Simulation summary

| crystal | space group | case | method | remark | result |
|---|---|---|---|---|---|
| pyrochlore Yb2Ti2O7 | - | (001)-plane biaxial strain: +4.5%, cell clamped out of plane | PET-OMat-S+D3(BJ) (machine-learned potential) | - | energy difference ΔE with respect to the unstrained lattice 62.47 meV/atom; direction-averaged in-plane stress σip (positive for tension) 17.73 GPa |
| ScMoN3 | P4mm | - | PBE | - | average volume per atom 13 Å3/atom |
| CdMnTe2 | Cm, monoclinic | shear strain of +2.25% between the [100] and [010] directions | HSEsol | - | maximum local spin moment 4.422 μ_B |
| SrAl2TiO6 | R32, rhombohedral | P = 7.5 GPa | PBE+U | - | electron effective mass m* 1.26 m_e |
| MoSSe | - | two-dimensional crystal, uniaxially strained in-plane by -1.5%, normal to a shortest lattice vector | PBEsol | doubtful | VBM depth below vacuum 6.0 eV |
| ordered Mg0.2Zn0.8O | Imm2, orthorhombic | +1.2% uniaxial deformation along [010] | PBEsol | doubtful | directional harmonic mean hole mass ⟨1/mh*⟩⁻¹ 0.586 m_e |
| TiSiC2 | P63mc, hexagonal | (0001) biaxial strain, ε = +3% | PET-MAD-S 1.6 (machine-learned potential) | without LO-TO splitting | maximum zone-center phonon frequency (no LO-TO splitting) 811 cm^-1 |
| ordered In0.75Ga0.25P | R3m, rhombohedral | (0001) biaxial strain, ε = -2.4% | PBEsol+D3(BJ) | - | average volume per atom 23 Å3/atom |
| ordered PbS0.25Se0.25Te0.5 | C2/m, monoclinic | +1.5% uniaxial deformation along [100], cell otherwise fixed | PET-OMat-S (machine-learned potential) | - | energy difference ΔE with respect to the unstrained lattice 1.422 meV/atom; uniaxial stress σ (positive in tension) 0.930 GPa |
| CeBa2NbO6 | P4/mmm, tetragonal | - | SevenNet-l3i5 (machine-learned potential) | - | elastic tensor component C44 46.82 GPa; isotropic Poisson ratio (VRH) 0.294; aggregate compressional wave velocity VP 5.719 km/s; polycrystalline transverse sound velocity 3.088 km/s; Debye temperature from elastic constants 405.1 K |
| PdPt2Ni | Pmmm, orthorhombic | -2.4% uniaxial deformation along [010] | LDA | doubtful | energy difference ΔE with respect to the unstrained lattice 3.070 meV/atom; uniaxial stress σ (positive in tension) -2.846 GPa |
| InAlPSb | P3m1 | - | r2SCAN | without LO-TO splitting | maximum zone-center phonon frequency (no LO-TO splitting) 334 cm^-1 |
| Hf2ZrRuN4 | Pmmm, orthorhombic | (001) biaxial strain, ε = -1.6% | revTPSS | - | D(E) averaged from about 0.2 eV below to about 0.2 eV above EF 0.345 states/eV per atom |
| Co2CuIn | P3m1 | on the lattice of Co2CuAl | PBE | doubtful | spin polarization near the Fermi level -56.14 % |
| Na2KS3 | Amm2, orthorhombic | +1.5% uniaxial deformation along [100] | PBE | - | a-axis length 5.727 Å; unit-cell parameter b 13.66 Å; length of lattice vector c 7.991 Å; theoretical density 1.926 g/cm³; average distance from each atom to its closest neighbor 2.563 Å; minimum first-shell coordination distance d_min of S 2.140 Å |
| orthorhombic ZnSiN2 | Pna21, orthorhombic | -1.5% uniaxial deformation along [010] | PBE | - | electron effective mass m* 0.33 m_e |